DFT results

bare rutile-phase SnO2 (110) substrate, C atom (in C3H9Si; bonded to 3 H and Si; C-Si 1.85 Å; one of 2 alike) of reacted SiMe3Cl (split into C3H9Si (on O) and Cl (on Sn)), coverage 0.78 × 10¹⁴ cm⁻²; r²SCAN ΔSCF on r²SCAN+rVV10 geometries (remark: its lab check passed, but had no case like this; other products may be lower); C 1s core-level binding energy (CLBE, from the surface's pre-adsorption vacuum level, aligned to one measured peak): 289.47 eV
wurtzite AlN in P6_3mc, no. 186, Li–Ge defect pair (Li_Al–Ge_Al), charge -1, atom: Li with 4 N at 2.01 to 2.06 Å, part of the defect; r²SCAN ΔSCF (remark: such values missed their lab check, which had only other elements); Li 1s core-level binding energy shift relative to substitutional Li on the Al site in charge state -2: 0.55 eV; initial-state contribution to the Li 1s core-level shift relative to substitutional Li on the Al site in charge state -2: 0.55 eV; final-state contribution to the Li 1s core-level shift relative to Li on the Al site in charge state -2: 0.00 eV
HCOOH* → CHOH* + O* on Ru(0001) precovered with 2.0 CH2CHCHCH2/nm², periodic surface cell of 1.02 square nanometres; harmonic transition-state theory on rev-vdW-DF2 (remark: this method missed its lab check on clean surfaces' barriers; any barrier to entering the layer is left out); log10 of the reactive sticking coefficient at 300 °C, neglecting site blocking by the layer: -4.0
AlP:Zn (F-43m, N_Zn = 3.8×10²⁰ cm⁻³, 1.56% of Al sites), periodic dopants in charge state q = 0, undoped lattice parameters from r2SCAN, w/o SOC; TASK on r²SCAN geometries (remark: not checked against measurements); free-hole density normalized to the dopant density (p/N_dop): 1
amorphous In-Ga mixed oxide with a molar In-to-Ga ratio of 1:2, O atom (bonded to 1 In and 2 Ga at 1.83 to 2.09 Å), defect-free, melt-quenched sample 4; LAK on r²SCAN geometries (remark: such values missed their lab check; a learned potential made the glass); ¹⁷O NMR quadrupolar coupling parameter C_Q: 4.58 MHz
molybdenite (MoS2) in P6_3/mmc, no. 194, H–Se defect pair (H_i–Se_S), 2H polytype, at the measured lattice, charge +1, atom: Se with 3 Mo at 2.53 Å and 7 S at 3.08 to 3.20 Å, part of the defect; HSE06 ΔSCF on r²SCAN geometries (remark: such values missed their lab check, which had only other elements); Se 3d core-level binding energy shift relative to substitutional Se on the S site in charge state 0: 0.43 eV
ferroelectric Pca2_1 Hf0.5Zr0.5O2(001) film sandwiched between Ta-terminated TaN(111) electrodes under short-circuit conditions, 8 cation planes thick, ordered alloy, rock-salt TaN strained to fit the film, abrupt single-domain model, polarization counted from cubic fluorite, with 1/2 F added for each outermost cation at its top interface, at the bottom electrode; PBEsol on r²SCAN+rVV10 geometries (remark: the same calculation in r2SCAN+rVV10 missed its lab check; an electrode reconstructed; includes any change in the interface's bonding); change in electron Schottky barrier height on polarization reversal (P away from minus toward the electrode): -0.72 eV
a rearranged form of bare β-Si3N4(0001), after replacing 1.3 N per nm² by 3 Br each, 1.50 nm² cell; HSE06//r²SCAN+rVV10 (remark: a rebuilt layer, which a real surface needn't reach); change in vacuum level on surface modification, aligned to the potential in the slab interior: 0.24 eV
aqueous cleavage of the Si-C bond of SiF3-CH2SiH3 (a cluster model of SiC or SiCO) by water (helped by ethylenediamine), 3 additional explicit water molecules, 1 M etchant, associative mechanism; ωB97M-V/SMD//B3LYP-D4 (remark: this method missed its lab check); G_rel of the reactant complex (RC) at 25 °C, with the infinitely separated reactants set to zero: 26.8 kJ mol⁻¹; Gibbs free energy difference ΔG at 25 °C of transition state 1 (Si-O formation accompanied by H transfer) with respect to the sum of the isolated reactants: 30.5 kJ mol⁻¹; relative Gibbs energy of intermediate 1 (adduct, 25 °C, separated reactants = 0): -29.9 kJ mol⁻¹; free energy of the Si–O bond-forming/H-transfer transition state TS2 at 25 °C relative to the reactants at infinite separation: 11.6 kJ mol⁻¹; G_rel of intermediate 2 (adduct, 25 °C, reference: reactants at infinite separation): 2.5 kJ mol⁻¹; Gibbs free energy of TS3 relative to separated reactants, Si-C cleavage with H transfer, at 25 °C: 104.6 kJ mol⁻¹
amorphous Ga-Zn mixed oxide with a molar Ga-to-Zn ratio of 1:2, Zn atom (with a share of the trapped electrons; neighbours O at 1.94, 2.00 and 2.21 Å; nearest metal Zn at 2.48 Å; 2.31 Å from the defect) at interstitial H (charge -1; as a hydroxyl; nearest metals Zn at 2.3 Å, Zn at 2.4 Å, Zn at 2.6 Å, Zn at 2.7 Å and Ga at 3.0 Å); HSE06 ΔSCF on r²SCAN geometries (remark: not checked against measurements; a learned potential made the glass; metals trap two of the electrons, and in HSE06 such forms are almost never as stable as charge +1; includes a lasting rearrangement of the glass; without the cell's charged background, about 0.2 eV higher per unit of positive charge); zinc 2p core-level binding energy minus its mean value in the film without defects: -0.39 eV
amorphous indium gallium zinc oxide with an atomic ratio of In:Ga:Zn = 3:2:1, O atom (bonded to 1 In and 2 Ga; 2.36 Å from the defect) at an O vacancy (charge +2; the missing O was bonded to 1 In and 2 Ga; nearest metals Ga at 1.7 Å, In at 2.4 Å, Ga at 2.9 Å, Ga at 3.0 Å and In at 3.4 Å); HSE06 on r²SCAN geometries (remark: such values missed their lab check; a learned potential made the glass; includes a lasting rearrangement of the glass); ¹⁷O NMR quadrupolar coupling parameter C_Q: 5.16 MHz
zinc-blende SiC, F dopant on a C site, M_tot = 0 μ_B at q = +3, M_tot = 1 μ_B at q = +2; r2SCAN meta-GGA (remark: such values missed their lab check); E(q = +3, R_eq of q = +2) − E(q = +3, R_eq of q = +3): 0.18 eV; Huang–Rhys factor for lattice relaxation after the charge-state change +2 → +3, evaluated in charge state +3: 2.5; energy of the effective phonon mode at charge +3, 1D configuration coordinate for the +3/+2 transition: 54 meV; E(q = +2, R_eq of q = +3) − E(q = +2, R_eq of q = +2): 0.16 eV; Huang–Rhys factor for lattice relaxation after the charge-state change +3 → +2, evaluated in charge state +2: 2.2; energy of the effective phonon mode at charge +2, 1D configuration coordinate for the +3/+2 transition: 52 meV